Computed values

compound, system, method, remark, result
formation of cyclo[CH2CH2CH2CH2CH2CH2CHCH]* and H* from cyclo[CH2CH2CH2CH2CH2CH2CH2CH]* on the Ru(0001) facet, -, r2SCAN+rVV10//rev-vdW-DF2, the same calculation in rev-vdW-DF2 missed its lab check, "intrinsic activation energy of the surface step, from the adsorbed reactant 0.13 eV"
the reaction Al(CH3)2F* → Al(CH3)2* + F* on Al-terminated Al3Ti(110), -, rev-vdW-DF2, this method missed its lab check; further bonds break past the saddle, "intrinsic activation energy of the surface step, from the adsorbed reactant 0.63 eV; transition-state energy relative to the gas-phase reactant -0.70 eV"
dissociation of adsorbed MoCl into adsorbed Mo and Cl on Mo(321) with 16.2 preadsorbed Si atoms per nm², in-plane cell area 1.11 nm², rev-vdW-DF2, this method missed its lab check on clean surfaces' barriers; the surface itself rearranges, "intrinsic activation energy of the surface step, from the adsorbed reactant 0.62 eV; ETS(covered) − ETS(clean), both relative to the gas phase 0.96 eV"
the reaction RuH(PF3)2* → RuH(PF3)* + PF3* on Al-terminated RuAl(100), -, rev-vdW-DF2, "this method missed its lab check; only an estimate, as no saddle converged", "intrinsic activation energy of the surface step, from the adsorbed reactant 1.99 eV"
the reaction CH3CCCCH2* → CH3CC* + CH2C* on Al/Rh-terminated RhAl(110), -, RPBE//rev-vdW-DF2, -, "intrinsic activation energy of the surface step, from the adsorbed reactant 1.46 eV"
CH3NH* → CH2NH* + H* on the Ni/Si-terminated NiSi(010) surface (lattice parameters b < a < c), -, r2SCAN+rVV10//rev-vdW-DF2, "the same calculation in rev-vdW-DF2 missed its lab check; the barrier may be too low, as DFT didn't follow the whole path", "intrinsic activation energy of the surface step, from the adsorbed reactant 0.74 eV"
Ni–ligand bond scission on Al/Ni-terminated NiAl(110) (Ni(cyclo[C(CHCH3)CHCHCHCH])* → Ni* + cyclo[C(CHCH3)CHCHCHCH]*), -, r2SCAN+rVV10//rev-vdW-DF2, the same calculation in rev-vdW-DF2 missed its lab check; DFT didn't follow the whole path, "intrinsic activation energy of the surface step, from the adsorbed reactant 1.43 eV"
fragmentation of adsorbed HCN into adsorbed CH and one nitrogen adatom on the Si-terminated (112) face of tetragonal MoSi2 with silicon predeposited at an areal density of 16.9 atoms/nm², in-plane cell area 1.24 nm², r2SCAN+rVV10//rev-vdW-DF2, "the same calculation in rev-vdW-DF2 missed its lab check on clean surfaces' barriers; the surface itself rearranges; the layer rearranges into a lower form than its reference; the layer has a lower arrangement that the search missed; the barrier may be too high, as the path starts above the reactants' lowest state; counts from the reactant's rearranged layer; the top may be too high, as its layer is in a higher form than the reactant's", "intrinsic activation energy of the surface step, from the adsorbed reactant 1.30 eV; Ea,rev (from separately adsorbed products) 1.75 eV"
reaction Al(CH3CH(CH2)CH3)(iPr-amd)* → Al(CH3CH(CH2)CH3)* + iPr-amd* on Al-terminated θ-CuAl2(001), "iPr-amd: N,N'-diisopropylacetamidinate", rev-vdW-DF2, this method missed its lab check; the saddle has no imaginary mode on a rigid slab; DFT didn't follow the whole path, "intrinsic activation energy of the surface step, from the adsorbed reactant 1.09 eV"
reaction Ta((CH3)3CN)(N(CH3)2)(NH3)* → Ta((CH3)3CN)(HN(CH3)2)(NH2)* on N-terminated ε-TaN(10-11), -, RPBE//rev-vdW-DF2, -, "intrinsic activation energy of the surface step, from the adsorbed reactant 1.46 eV"
CH2CCCH* fragmentation step giving CH2CC* + CH* on an Rh(211) slab, -, r2SCAN+rVV10//rev-vdW-DF2, the same calculation in rev-vdW-DF2 missed its lab check; the slab's lower magnetic state isn't used, "intrinsic activation energy of the surface step, from the adsorbed reactant 1.18 eV"
dissociation of adsorbed SiIN(CH3)2 into adsorbed N(CH3)2 and SiI on the Si-terminated NbSi2(10-12) surface, -, optB88-vdW//rev-vdW-DF2, the same calculation in rev-vdW-DF2 missed its lab check, "intrinsic activation energy of the surface step, from the adsorbed reactant 0.39 eV"
the reaction CHCH2OH* → CCH2OH* + H* on Ir(111), -, r2SCAN+rVV10//rev-vdW-DF2, the same calculation in rev-vdW-DF2 missed its lab check, "intrinsic activation energy of the surface step, from the adsorbed reactant 0.36 eV"
surface reaction CH3N_ads → CH2N_ads + H_ads on single-crystal Co(0001), -, optB88-vdW//rev-vdW-DF2, the same calculation in rev-vdW-DF2 missed its lab check, "intrinsic activation energy of the surface step, from the adsorbed reactant 0.80 eV"
the reaction SiH2* → SiH* + H* on Si/Ti-terminated C54-TiSi2(131) (axes a < b < c), -, RPBE//rev-vdW-DF2, -, "intrinsic activation energy of the surface step, from the adsorbed reactant 0.32 eV"